{"compound": "V3Mo2Cr4", "space_group": "P-3m1", "system": "under +4.5% shear between [1-100] and [11-20]", "method": "PBEsol", "density of states within about 0.2 eV of the Fermi level [states/eV per atom]": 0.572, "energy relative to the unstrained cell [meV/atom]": 7.400, "shear stress [GPa]": 4.296}
{"compound": "PbCrF6", "space_group": "R-3m", "method": "PBEsol", "density of states within about 0.2 eV of the Fermi level [states/eV per atom]": 0.779, "spin polarisation near the Fermi level [%]": 100, "largest spin moment on one atom [μB]": 1.922}
{"compound": "Pb2SnSiAs4", "space_group": "I-42m", "method": "r2SCAN", "density of states within about 0.2 eV of the Fermi level [states/eV per atom]": 0.340}
{"compound": "B11 TiAu", "space_group": "P4/nmm", "system": "+2% biaxial strain in the (001) plane, other dimensions held", "method": "rSCAN", "density of states within about 0.2 eV of the Fermi level [states/eV per atom]": 0.532, "mean Fermi velocity [10⁵ m/s]": 3.983, "energy relative to the unstrained cell [meV/atom]": 13.29, "mean in-plane stress, positive in tension [GPa]": 6.199}
{"compound": "Pt6ZnSb", "space_group": "P4/mmm", "system": "+2.4% biaxial strain in (001), no Poisson relaxation", "method": "PBEsol", "density of states within about 0.2 eV of the Fermi level [states/eV per atom]": 0.582, "energy relative to the unstrained cell [meV/atom]": 26.04, "mean in-plane stress, positive in tension [GPa]": 10.56}
{"compound": "zeta′-Au5Sn", "system": "-4.5% biaxial strain in (11-20), no Poisson relaxation", "method": "OFR2", "density of states within about 0.2 eV of the Fermi level [states/eV per atom]": 0.268}
{"compound": "Ta3Al", "space_group": "P4/mmm", "method": "LDA", "density of states within about 0.2 eV of the Fermi level [states/eV per atom]": 0.605}
{"compound": "TiAu2", "space_group": "P6/mmm", "method": "optB86b-vdW", "density of states within about 0.2 eV of the Fermi level [states/eV per atom]": 0.724, "mean Fermi velocity [10⁵ m/s]": 4.214}
{"compound": "Al3AsSeS2", "space_group": "Cm", "method": "rev-vdW-DF2", "density of states within about 0.2 eV of the Fermi level [states/eV per atom]": 0.400}
{"compound": "CsCl-type cadmium oxide", "system": "at 3 gigapascals", "method": "r2SCAN+D3(BJ)", "density of states within about 0.2 eV of the Fermi level [states/eV per atom]": 0.238, "mean Fermi velocity [10⁵ m/s]": 1.530}
{"compound": "HfMnAu6", "space_group": "C2/m", "system": "+3.6% uniaxial strain along [010]", "method": "HISS", "density of states within about 0.2 eV of the Fermi level [states/eV per atom]": 0.266, "spin polarisation near the Fermi level [%]": 3.06, "largest spin moment on one atom [μB]": 4.674, "energy relative to the unstrained cell [meV/atom]": 5.134, "uniaxial stress, positive in tension [GPa]": 2.662}
{"compound": "KHgBr3", "space_group": "Pm-3m", "method": "HSE06", "density of states within about 0.2 eV of the Fermi level [states/eV per atom]": 0.102, "shear modulus (Hill average) [GPa]": 8.84, "Young's modulus (Hill average) [GPa]": 23.91, "elastic constant C11 [GPa]": 43.82, "elastic constant C12 [GPa]": 18.73, "elastic constant C44 [GPa]": 6.97}